When the (110) surface plane of cubic lanthanum monoxide (LaO) (I4̄3m) (10.5-Å-thick slab) is calculated with MACE-MPA-0 (machine-learned potential), the surface energy γ is 0.5 J/m2.

We ran OFR2 on the (100) surface of Mg3ZnAl (C2/m) (10.4 Å film) and found that its work function Φ is 3.4 eV.

We ran DFT-HSE06 on InGaB2As4 (P1) and found that its theoretical energy gap is 0.8 eV.

When Sn on the In site (SnIn) in monoclinic Mg₅ZnIn₂ intermetallic (C2/m) (1 out of 8) is calculated with DFT (LDA) (remark: doubtful: it includes the strain energy of another functional's geometry), the substitution energy E_sub is 0.0 eV.

When orthorhombic BaInGaO₄ (barium indium gallium oxide) (Imma) is calculated with DFT (LDA), the theoretical energy gap is 1.3 eV.

We ran r2SCAN+SOC on rock-salt gallium telluride (remark: doubtful) and found that its density of states within about 0.4 eV of the Fermi energy is 0.461 states/eV per atom.

We ran r2SCAN+SOC on Ba on the Ca site (BaCa) (14-fold site) in trigonal Ca₂PdAu₃In₂ intermetallic (P3m1) (1 out of 8) and found that its density of states within about 0.4 eV of the Fermi energy is 0.414 states/eV per atom.

We ran DFT-PBEsol on cubic Sr₂MoAlO₆ (strontium molybdenum aluminum oxide) (Fm3̄m) and found that its density of states within about 0.4 eV of the Fermi energy is 0.363 states/eV per atom, its spin polarization ratio near the Fermi energy is 47.15 % and its largest on-site spin moment is 0.526 Bohr magnetons.

We ran DFT-HSE06 on the (100) surface plane of monoclinic Sn₂Mg₂GeO₈ (C2/m) (15.0-Å-thick slab) and found that its conduction band minimum below the vacuum level is 3.0 eV.

We ran DFT-r2SCAN on Pb on the In site (PbIn) (site 1 of 2) in monoclinic In₂CdS₂Se₂ (C2) (1 out of 10) and found that its total magnetic moment per cell is 1 Bohr magnetons and its largest on-site spin moment is 0.173 Bohr magnetons.

We ran TASK on half-Heusler PbPtHf and found that its CBM effective mass is 0.12 m_0.

We ran vdW-DF3-opt1 on a neutral Nb vacancy (VNb) (next to 1 C and 5 N) in orthorhombic Nb₃CN₂ (Cmc2₁) (supercell of 24 atoms) and found that its density of states within about 0.4 eV of the Fermi energy is 0.354 states/eV per atom.

When In2Ga2S3Te (Pm) is calculated with DFT-r2SCAN, the a-axis length is 4.943 Å, the unit cell dimension b is 3.918 Å and the c is 10.40 Å.

When tetragonal PtIn₄ intermetallic (P4/nbm) is calculated with WC (remark: doubtful), the density of states within about 0.2 eV of the Fermi energy is 0.379 states/eV per atom.

We ran DFT-PBEsol on hexagonal Mg₂IrAl₃ intermetallic (P6₃/mmc) and found that its density of states within about 0.4 eV of the Fermi energy is 0.396 states/eV per atom.

We ran r2SCAN+rVV10 on As on the Se site (AsSe) (site 2 of 5) in monoclinic ZnCd₇Se₅Te₃ (Pm) (1 out of 10) (remark: doubtful: it includes the strain energy of another functional's geometry) and found that its substitution energy E_sub is 1.9 eV.

We ran DFT-r2SCAN on Sb on the Si site (SbSi) in tetragonal HfRh₄Zn₂Si (hafnium rhodium zinc silicide) (P4/mmm) (1 out of 4) and found that its density of states within about 0.4 eV of the Fermi energy is 0.265 states/eV per atom.

We ran PET-OMat-S (machine-learned potential) on a neutral Co-on-V antisite in ZrVCo4 (F-43m) (24-atom cell, from the pure elements) and found that its E_f is 0.2 eV.

When the (010) surface plane of monoclinic Y₂IrSi₂ (yttrium iridium silicide) (C2/m) (8.3-Å-thick slab) is calculated with vdW-DF-cx, the density of states within about 0.2 eV of the Fermi energy is 0.660 states/eV per atom.

We ran WC on Cl substituting for S in TiS (P-6m2) (1 in 27) and found that its density of states within about 0.4 eV of the Fermi energy is 0.350 states/eV per atom.

When Co on the Pt site (CoPt) in orthorhombic Y₅Pt₂Ag intermetallic (Fmmm) (1 out of 8) is calculated with DFT-PBEsol, the a-axis length is 10.95 Å, the unit cell dimension b is 10.85 Å, the c is 13.07 Å, the average nearest-neighbor distance at the 9-coordinate dopant site is 2.869 Å and the ΔV/V (per-atom volumes) is -0.768 %.

When the (100) surface plane of tetragonal VPd intermetallic (P4/nmm) (13.8-Å-thick slab) is calculated with DFT-HSE06, the theoretical energy gap is 0.0 eV.

When Y on the La site (YLa) in tetragonal LaScZn₂ intermetallic (P4/mmm) (1 out of 8) is calculated with DFT-PBEsol, the density of states within about 0.4 eV of the Fermi energy is 0.918 states/eV per atom.

We ran PET-MAD-S 1.6 (machine-learned potential) on monoclinic Zr₂TiN₂ (zirconium titanium nitride) (C2/m) and found that its mean atomic volume is 14 Å³ per atom.

When Ti3Ir2Pt (P4/mmm) is calculated with DFT-PBEsol, the formation energy is -0.9 eV per atom.

We ran DFT (LDA) on the (101̄0) surface plane of trigonal Ti₆In₂N (titanium indium nitride) (P3̄m1) (5.1-Å-thick slab) and found that its work function Φ is 4.3 eV.

When rhombohedral Sc₄Rh₂Ga intermetallic (R3̄m) is calculated with PET-MAD-S 1.6 (machine-learned potential), the K0 is 99 GPa.

When TiW4 (I4/m) is calculated with DFT-PBEsol (remark: without LO-TO splitting), the highest-frequency Γ mode without LO–TO splitting is 296 cm-1.

When neutral O in an interstitial position (Oᵢ) in triclinic AlIn₅N₅As (P1) (24-atom supercell, elemental reference states) is calculated with MACE-MPA-0 (machine-learned potential), the E_f is -0.5 eV.

When monoclinic SnGe₂Si₃N₈ (Cc) is calculated with DFT-HSE06, the CBM effective mass is 0.36 m_0.

When the (112̄0) surface plane of hexagonal PtAu₃ intermetallic (P6̄m2) (5.6-Å-thick slab) is calculated with EAM (force field), the surface energy γ is 0.7 J/m2.

We ran DFT-r2SCAN on Pb substituting for Al in GaAl2P2As (I-4m2) (5.56% Pb) and found that its a-axis length is 3.933 Å, its c is 16.71 Å, its average nearest-neighbor distance at the 4-coordinate dopant site is 2.676 Å and its ΔV/V (per-atom volumes) is 1.561 %.